Computed values

Formula, System, Method, Remark, Result
the aqueous cleavage of the Si-O bond of Si(OH)3-OTi(OH)3 (a cluster model of a silicate of Ti) by acid hydrolysis with H3O⁺, "3 further explicit waters, etchant at 1 mol/L, associative path", PBE0-D3(BJ)/SMD//B3LYP-D4, "this method missed its lab check; in ωB97M-V/SMD it lies below a neighboring minimum, so is no barrier from that side; includes the metal's uptake of water; the metal may hold too few waters; forms with a further bridge, which can be much lower, were left out", "Gibbs energy of the second transition state relative to the separated reactants (H transfer, 25 °C) 63.1 kJ/mol"
the reaction AlBr2Cl* → AlBr2* + Cl* on Al-terminated Al3Ti(110), -, harmonic transition-state theory on r²SCAN+rVV10//rev-vdW-DF2, the same calculation in rev-vdW-DF2 missed its lab check on barriers, "log10 of the forward rate constant in s⁻¹ (200 °C) 10.4; log10 of the forward rate constant in s⁻¹ (300 °C) 10.8; log10 of the forward rate constant in s⁻¹ (400 °C) 11.1; log10 of the backward rate constant in s⁻¹ (300 °C, per site at unit coverages) 11.7; log10 of the reaction probability per collision from the gas (300 °C) 0.0"
a regular Al-O bond near the interface of Al2O3 on GaN(0001), "1.6 Å into the amorphous Al2O3 from interface 1, the Ga face, (0001), of GaN against Al2O3, total charge 0, reaction: among the atoms of Al-O + HF, a step that breaks O-Al, Al-O and O-Al and forms Ga-O, O-Al, O-Al, O-Al, Al-O and Al-F", r²SCAN+rVV10, one path at one site in one model; a more direct path may be much lower; not checked against measurements, forward barrier 0.95 eV; reverse barrier 1.17 eV
gaseous SiH2ClCH3, -, ωB97X-D3(BJ), -, dipole moment 1.95 D
amorphous ternary oxide containing indium and zinc in a mole ratio of 2 to 1, "In atom (with a share of the trapped electrons; neighbours O at 2.20, 2.21, 2.26 and 2.32 Å; nearest metal In at 3.08 Å; 5.86 Å from the defect) at interstitial H (charge -1; as a hydroxyl; nearest metals Zn at 2.6 Å, In at 2.7 Å, In at 2.8 Å, Zn at 2.9 Å and In at 3.1 Å)", r2SCAN meta-GGA, "such values missed their lab check, which had only other elements; a learned potential made the glass; it may ionize in a larger cell; metals trap two of the electrons, and in HSE06 such forms are almost never as stable as charge +1", quadrupole coupling C_Q of ¹¹⁵In 313 MHz; field-gradient asymmetry η 0.59
β-Si3N4(0001) with 6.0 Si-H and 6.0 NH per nm², "aniline adsorbed, 1.50 nm² cell", r²SCAN+rVV10, -, "change in the cell's dipole moment on adsorption (positive if its positive end points outward) 0.21 e Å; zero-point correction to the adsorption energy 0.04 eV; harmonic entropy of adsorption (250 °C, 1 bar) -168 J/(mol K)"
"amorphous Si2N2O (1.7 NH2/nm², 3.4 OH/nm², 3.4 NH/nm²)", "HfCl4 adsorbed, 1.18 nm² cell, gas at 10 Pa", transition-state theory on ωB97M-V//r²SCAN+rVV10, not checked against measurements; includes a surface proton's move; one patch of a glass that a learned potential made; the slab has a lower form, "log10 of the equilibrium fractional coverage by the intact molecule, ignoring reactions (250 °C) 0.0"
"CO2 adsorbed at the Ni-terminated (100) face of δ-Ni2Si, with axes b < a < c", -, rev-vdW-DF2, this method missed its lab check on binding energies, harmonic free energy of adsorption at 10 Pa (200 °C) 0.71 eV; harmonic free energy of adsorption at 10 Pa (300 °C) 0.95 eV; harmonic free energy of adsorption at 10 Pa (400 °C) 1.18 eV